crystal  symmetry  case  functional  remark  result  experiment
rhombohedral scandium(III) iodide  R3̄, rhombohedral  (0001)-plane biaxial strain: +3%  DFT (LDA)  -  lowest optical phonon at the zone centre (negative if imaginary) 42.60 cm⁻¹  -
Y2ZnIn  Fm-3m  +1% biaxial strain in the (110) plane  DFT (PBEsol)  without LO-TO splitting  top optical phonon 156 cm⁻¹  -
rhombohedral Pd₃TeS₄Se  R3, rhombohedral  -  PBEsol+DMFT  -  computed band gap 0.0 eV  -
MgZnO2  P63mc  at 3 GPa  DFT (r2SCAN)  -  lattice constant a 3.216 Å; lattice constant c 10.36 Å; density 4.357 g/cm³; mean distance to the nearest neighbour 1.956 Å; shortest distance from O to its first shell of neighbours 1.949 Å; longest distance from O to its first shell of neighbours 1.971 Å  -
rhombohedral ordered Mg₀.₅Hg₀.₅O  R3̄m, rhombohedral  uniaxially strained by +1.2% along [0001]  mBJ  -  computed band gap 3.0 eV  -
tetragonal CdPt₅As  P4/mmm, tetragonal  -  r2SCAN+D3(BJ)-ATM  -  density of states within about 0.2 eV of the Fermi level 0.407 states/eV per atom  -
cubic RuLiZn₂  Fm3̄m, cubic  -  PET-MAD-S 1.6 (machine-learned potential)  -  volume 13 Å³ per atom  -
orthorhombic ordered Ba₀.₅Sr₀.₅IBr  Pmn2₁, orthorhombic  -  r2SCAN+D3(BJ)  -  mean electronic relative permittivity 3.827; long-wavelength refractive index (mean over directions) 1.956  -
trigonal CaLaNi₂As₂  P3̄m1, trigonal  -  hybrid DFT (HSE06)  without LO-TO splitting  top optical phonon 237 cm⁻¹  -
orthorhombic copper germanium selenide  -  -  DFT (LDA)  -  density of states within about 0.2 eV of the Fermi level 0.143 states/eV per atom  -
CuCd2GaSe4  I-4  -3.6% biaxial strain in the (110) plane  OFR2  -  computed band gap 0.2 eV  -
monoclinic Cu₂HgSnSeS₂Te  Cm, monoclinic  -  PET-MAD-S 1.6 (machine-learned potential)  -  transverse speed of sound in a polycrystal 1.765 km/s; elastic Debye temperature 204.2 K  -
rhombohedral RbLi₂YCl₆  R3̄, rhombohedral  at p = 4 GPa  DFT (r2SCAN)  -  lattice constant a 6.288 Å; lattice constant c 21.73 Å; density 2.685 g/cm³; mean distance to the nearest neighbour 2.520 Å; shortest distance from Rb to its first shell of neighbours 3.053 Å; longest distance from Rb to its first shell of neighbours 3.053 Å  -
tetragonal ordered Mg₃Al₀.₅Ga₀.₅  P4/mmm, tetragonal  -  PET-OMat-S (machine-learned potential)  -  bulk modulus 34 GPa  -
tetragonal Cd₂PAt  I4̄2d, tetragonal  -  PET-MAD-S 1.6+D3(BJ) (machine-learned potential)  -  volume 33 Å³ per atom  -
ZnIn2GeN4  I-42m  -  hybrid DFT (HSE06)  -  computed band gap 1.5 eV  -
orthorhombic W₂Co  Fmmm, orthorhombic  -  SCAN  -  density of states within about 0.2 eV of the Fermi level 0.540 states/eV per atom; mean Fermi velocity 4.737 10⁵ m/s  -
tetragonal ordered Mg₀.₅Zn₀.₅S₀.₅Se₀.₅  P4/mmm, tetragonal  -  DFT (r2SCAN)  -  volume 18 Å³ per atom  -
half-Heusler LiMgBi  -  -  GW (G₀W₀@PBE)  -  computed smallest direct gap 1.187 eV  band gap = 0.4 eV (antifluorite type)
hexagonal HfCuGa  P6̄m2, hexagonal  -  DFT (PBEsol)  -  lowest optical phonon at the zone centre (negative if imaginary) 118.6 cm⁻¹; resistivity from phonons at 300 K (in the basal plane) 18.71 μΩ cm; resistivity from phonons at 300 K (along c) 44.97 μΩ cm; electron-phonon coupling constant λ 0.160; electrons' mean free path at 300 K 14.16 nm  -
cubic Ba₂IrZnO₆  Fm3̄m, cubic  (001)-plane biaxial strain: +2%  hybrid DFT (HSE06)  not the ground state  computed band gap 1.5 eV  -
monoclinic caesium nitrite  Cm, monoclinic  -  MGGAC  doubtful  mean electron mass 6.22 electron masses  -
RbReCl6  R-3  -  SevenNet-0 (machine-learned potential)  without LO-TO splitting  top optical phonon 329 cm⁻¹  -
cubic LuAl  Pm3̄m, cubic  uniaxially strained by +1.6% along [001]  hybrid DFT (HSE06)  -  computed band gap 0.0 eV  -
RbCdAlBr6  P312  -  DFT (PBEsol)  -  computed smallest direct gap 3.292 eV  -
cubic potassium hexahydridosilicate  Fm3̄m, cubic  -  DFT (r2SCAN)  -  volume 13 Å³ per atom  -
RuPt  P4/mmm  +6.75% shear strain between [100] and [001]  PBEsol+SOC  without LO-TO splitting  top optical phonon 234 cm⁻¹  -
tetragonal ZrNbGe₂Sb₂  P4mm, tetragonal  (001)-plane biaxial strain: -3%  hybrid DFT (HSE06)  -  volume 19 Å³ per atom  -
monoclinic CdAsS₂Br  C2/m, monoclinic  -  DFT (PBEsol)  -  mean electron mass 0.32 electron masses  -
Zn2HfO4  C2/m  +0.5% biaxial strain in the (010) plane  DFT (r2SCAN)  -  volume 13 Å³ per atom  -
Ca3ZnO4  Pm  -  rigid-ion Morse (force field)  without LO-TO splitting  top optical phonon 600 cm⁻¹  -
tetragonal V₂Ru₃Zn  P4/mmm, tetragonal  -  hybrid DFT (HSE06)  -  computed band gap 0.0 eV  -